DFT results

1. Sc3C2Sb in No. 194, neutral antisite Sc on the Sb sublattice, 36-atom cell, μ_i = μ_i(pure element): DFT (r2SCAN) formation energy 0.9 eV
2. TaSn2 in No. 140, neutral antisite Sn on the Ta sublattice, supercell of 24 atoms, under tin-rich conditions: r2SCAN+rVV10 formation energy 0.7 eV